Formula & Space group & Case & Functional & Remark & ΔE$_{f}$ [eV] \\
\hline
AgCuFe2O4 & P-6m2 & neutral Ag-on-Fe antisite, 32-atom cell, from the pure elements & r²SCAN & - & 4.48 \\
Hf2Pt9Pd & P4/mmm & neutral Pd-on-Hf antisite, 24-atom cell, from the pure elements & PET-OMat-S (machine-learned potential) & - & 4.41 \\
In5GaAs3Sb3 & P3m1 & neutral In vacancy (site 5 of 5), 36-atom cell, from the pure elements & r²SCAN & doubtful & 2.65 \\
Cd2Zn4SeTe5 & P3m1 & neutral Cd vacancy (site 1 of 2), 36-atom cell, from the pure elements & r2SCAN+D3(BJ) & - & 2.19 \\
GaAl5P2As4 & P3m1 & neutral Al vacancy (site 2 of 5), 48-atom cell, from the pure elements & LDA & doubtful: it includes the strain energy of another functional's geometry & 4.14 \\
Ba$_{2}$YB$_{2}$O$_{6}$Cl & P2$_{1}$/m, no. 11 & neutral $\mathrm{V_{O}}$ center (site 2 of 4), 48-atom simulation cell, with respect to the elemental phases & MACE-MPA-0+D3(BJ) (machine-learned potential) & - & 6.20 \\
CaAu2Si2 & I4/mmm & neutral Au vacancy, 25-atom cell, from the pure elements & GGA-PBEsol & - & 1.11 \\
Hf$_{2}$GeAs$_{3}$ & P$\bar{4}$m2, no. 115 & neutral $\mathrm{V_{As}}$ center (8-fold site), 24-atom simulation cell, with respect to the elemental phases & GGA-PBEsol & - & 1.57 \\
Nb$_{10}$Sn$_{7}$ & P$\bar{3}$1m, no. 162 & neutral $\mathrm{O_{i}}$ center, Sn-rich limit, 34-atom supercell & HSE & doubtful: it includes the strain energy of another functional's geometry & -1.97 \\
BaAl2S4 & P4/nbm & neutral Al interstitial, 28-atom cell, from the pure elements & GGA-PBEsol & - & 2.65 \\
In$_{3}$Ga$_{4}$AlAs$_{8}$ & Amm2, no. 38 & neutral $\mathrm{V_{In}}$ center (site 2 of 3), 32-atom simulation cell, with respect to the elemental phases & GGA-PBEsol & - & 3.02 \\
W$_{3}$MoS$_{6}$Se$_{2}$ & P$\bar{6}$m2, no. 187 & neutral $\mathrm{Se_{S}}$ center (site 3 of 3), 36-atom simulation cell, with respect to the elemental phases & r2SCAN+rVV10 & - & 0.46 \\
Mg$_{5}$Y & R32, no. 155 & neutral $\mathrm{V_{Y}}$ center, Mg-rich limit, 24-atom supercell & optB88-vdW & doubtful: it includes the strain energy of another functional's geometry & 0.72 \\
MgZr$_{6}$Bi$_{2}$ & P31m, no. 157 & neutral $\mathrm{Mg_{Zr}}$ center (12-fold site), 27-atom simulation cell, with respect to the elemental phases & r²SCAN & - & 0.36 \\
HfPTe & C2/m & neutral Te vacancy, 30-atom cell, from the pure elements & r2SCAN+SOC & doubtful: it includes the strain energy of another functional's geometry & 2.51 \\
Si$_{2}$Te & - & neutral $\mathrm{V_{Si}}$ center (next to 2 Si and 2 Te) in a sheet, Si-rich limit, 24-atom supercell & vdW-DF3-opt2 & doubtful: it includes the strain energy of another functional's geometry & 0.80 \\
TiAuIn$_{2}$ & P4/mmm, no. 123 & neutral $\mathrm{V_{Ti}}$ center, 32-atom simulation cell, with respect to the elemental phases & MACE-MPA-0 (machine-learned potential) & - & 0.61 \\
ZrAuZn$_{4}$ & P6/mmm, no. 191 & neutral $\mathrm{Zn_{Zr}}$ center, 36-atom simulation cell, with respect to the elemental phases & SevenNet-0 (machine-learned potential) & - & 1.19 \\
Y2Pt9Ag & P4/mmm & neutral Y-on-Pt antisite (site 4 of 4), 24-atom cell, from the pure elements & r²SCAN & doubtful: it includes the strain energy of another functional's geometry & -1.77 \\
La$_{2}$Pt$_{4}$ZnGa$_{3}$ & P$\bar{4}$m2, no. 115 & neutral $\mathrm{V_{Ga}}$ center (5-fold site), 30-atom simulation cell, with respect to the elemental phases & HSE & doubtful: it includes the strain energy of another functional's geometry & 2.10 \\
TiMo$_{3}$Te$_{8}$ & Pmm2, no. 25 & neutral $\mathrm{Mo_{Te}}$ center (site 4 of 4), 24-atom simulation cell, with respect to the elemental phases & HSE & doubtful: it includes the strain energy of another functional's geometry & 4.35 \\
CuCo$_{2}$Te$_{4}$ & I4$_{1}$/amd, no. 141 & neutral $\mathrm{Cu_{i}}$ center, 28-atom simulation cell, with respect to the elemental phases & HSE & doubtful: it includes the strain energy of another functional's geometry & 0.53 \\
NaIn$_{2}$GaI$_{4}$ & P2/m, no. 10 & neutral $\mathrm{I_{Na}}$ center, 32-atom simulation cell, with respect to the elemental phases & GGA-PBEsol & - & 2.74 \\
MgY3Ag4 & P4/mmm & neutral Y vacancy (site 1 of 3), 32-atom cell, from the pure elements & GGA-PBEsol & - & 1.90 \\